Computed values

## ordered AgInTe0.5Se1.5 (space group C2, #5), neutral In vacancy defect, indium chemical potential at its upper limit
r²SCAN results
defect formation energy: 3.43 eV

## Na4OBr2 (space group I4/mmm, #139), neutral Br vacancy defect, bromine chemical potential at its upper limit
r²SCAN results
defect formation energy: 4.32 eV

## CaPtGa5 (space group P4/mmm), neutral Ga vacancy, Ga-rich
r²SCAN results
defect formation energy: 0.60 eV

## Sr2IrO4 (space group I4/mmm, #139), neutral O vacancy defect, oxygen chemical potential at its upper limit
r²SCAN results
defect formation energy: 2.65 eV

## MgAg5Zn4 (space group P4/mmm), neutral Ag vacancy, Ag-rich
r²SCAN results
defect formation energy: 0.34 eV

## half-Heusler TiRhSb, neutral Sb vacancy defect, antimony chemical potential at its upper limit
r²SCAN results
defect formation energy: 5.26 eV

## Pr4UN5 (space group I4/m, #87), neutral N vacancy defect, nitrogen chemical potential at its upper limit
r2SCAN+rVV10 results
defect formation energy: 4.10 eV

## NiGaCrO4 (space group P4122, #91), neutral O vacancy defect, oxygen chemical potential at its upper limit
r2SCAN+U results
defect formation energy: 5.03 eV

## YGaTeO6 (space group P-31c, #163), neutral O vacancy defect, oxygen chemical potential at its upper limit
r²SCAN results
defect formation energy: 3.42 eV

## CaFeO(AsO4) (space group P212121, #19), neutral Fe vacancy defect, iron chemical potential at its upper limit
r2SCAN+U results
defect formation energy: 6.15 eV

## Zn3Al2Te6 (space group R3, #146), neutral Al vacancy defect, aluminum chemical potential at its upper limit
r2SCAN+rVV10 results
defect formation energy: 3.52 eV

## NbB3 (space group C2/c, #15), neutral Nb vacancy defect, niobium chemical potential at its upper limit
r²SCAN results
defect formation energy: 2.24 eV

## CuHgSe2 (space group I-42d, #122), neutral Cu vacancy defect, copper chemical potential at its upper limit
r²SCAN results
defect formation energy: 1.56 eV

## Rb2Ag2HfS4 (space group C222, #21), neutral S vacancy defect, sulfur chemical potential at its upper limit
r2SCAN+rVV10 results
defect formation energy: 3.22 eV

## Y3AgN (space group Pnma), neutral N vacancy, N-rich
r²SCAN results
defect formation energy: 4.14 eV

## Fe2WO6 (space group Pbcn, #60), neutral O vacancy defect, oxygen chemical potential at its upper limit
r²SCAN results
defect formation energy: 3.23 eV